DFT results

BiSb7O4S8 (I4mm) by r2SCAN+D3(BJ) => atomic volume 19.9 Å3/atom
Pt4Pd3Sb (I4/mmm) by DFT (PBEsol) => atomic volume 15.4 Å3/atom
MgCoNi2N (P4/mmm) by DFT (PBEsol) => atomic volume 10.6 Å3/atom
Co2PtNi (I4/mmm) by DFT (PBEsol) => atomic volume 11.7 Å3/atom
Hf2CuNi5 (Pmm2) by DFT (r2SCAN) => atomic volume 12.9 Å3/atom
Pb3SnSSe3 (Cm) by PET-OMat-S (machine-learned potential) => atomic volume 28.9 Å3/atom
MgZn3Se2S2 (Cmm2) by hybrid DFT (HSE06) => atomic volume 22.2 Å3/atom
MoCu4 (I4/mmm) by DFT (r2SCAN) => atomic volume 12.3 Å3/atom
NiPt (I4_1/amd) by MEAM (force field) => atomic volume 13.1 Å3/atom
AgBi3Te4 (I4/mmm) by DFT (PBEsol) => atomic volume 30.7 Å3/atom
Hf3ZrN (Pm-3m) by AM05 => atomic volume 17.8 Å3/atom
ordered LuSe0.75S0.25 (Pm-3m) by DFT (r2SCAN) => atomic volume 21.4 Å3/atom